Calculated properties

compound & symmetry & case & functional & remark & result \\
\hline
CdZnSe2 & P-4m2 & - & GGA-PBE & - & mass density 5.279 g/cm3; mean nearest-neighbour distance 2.542 Å; a-axis length 4.193 Å; lattice parameter c 6.007 Å; mean bond length between the Se site and its 4 nearest neighbours 2.581 Å \\
In$_2$S$_3$ & R$\bar{3}$ & - & r2SCAN meta-GGA & - & minimum optical phonon frequency ω$_{min}$ at the Γ point (imaginary modes negative) 64.30 1/cm \\
Zr$_3$HfSe$_8$ & R$\bar{3}$m & +1.8% [0001]/[1$\bar{1}$00] shear strain & GGA-PBEsol & - & electronic density of states near the Fermi level (within about 0.4 eV) 0.370 states/eV per atom; E(ε) − E(0) 0.406 meV/atom; shear stress component 0.358 GPa \\
Ga7AlSb8 & Pmm2 & - & PET-MAD-S 1.6 (machine-learned potential) & without LO-TO splitting & ω$_{max}$(Γ) 321 1/cm \\